First-principles data

We ran r²SCAN on HSE06 geometries on a Va_O-F_O pair in hexagonal La2O3 (charge -1, spin 1, on the O site with 6 La at a mean 2.73 Å and the O site with 4 La at a mean 2.39 Å, about Cs symmetry, nucleus: La with 5 O at 2.31 to 2.84 Å and 1 F at 2.95 Å, 3.81 Å from the atom with the most spin, mean of 2 alike) (remark: hardly checked against measurements for such a metal; the orbital term is left out, and may be large; the isotropic part lacks core polarization) and found that its ¹³⁹La Fermi contact hyperfine coupling is 29.3 MHz and its anisotropic ¹³⁹La hyperfine coupling constant b (A∥ = a + 2b) is -7.89 MHz.
We ran r²SCAN on HSE06 geometries on a Mg_Hf-La_Hf pair in polar orthorhombic HfO2 (Pca21, No. 29) (charge 0, spin 1/2, about C1 symmetry, nucleus: La with 8 O at 2.19 to 2.99 Å, part of the defect, 4.04 Å from the atom with the most spin) (remark: the electron may be partly the host's own; the isotropic part lacks core polarization) and found that its ¹³⁹La Fermi contact hyperfine coupling is 0.62 MHz and its anisotropic ¹³⁹La hyperfine coupling constant b (A∥ = a + 2b) is 1.80 MHz.